Computed values

When gaseous NiI2 (10 Pa mixed with 100 Pa of N₂) is calculated with unimolecular rate theory on CCSD(T)//PBE0-D3(BJ) (remark: the same calculation in ωB97M-V missed its lab check on main-group rates; the program warned about an electronic state; spin-orbit coupling is treated only roughly), the log10 of an upper bound on the total one-step unimolecular decomposition rate in s⁻¹ (100 °C) is -22.2, the log10 of an upper bound on the total one-step unimolecular decomposition rate in s⁻¹ (200 °C) is -15.4, the log10 of an upper bound on the total one-step unimolecular decomposition rate in s⁻¹ (300 °C) is -11.0, the log10 of an upper bound on the total one-step unimolecular decomposition rate in s⁻¹ (400 °C) is -7.9 and the temperature at which an upper bound on the total one-step unimolecular decomposition rate reaches 0.01 s⁻¹ is 760 °C.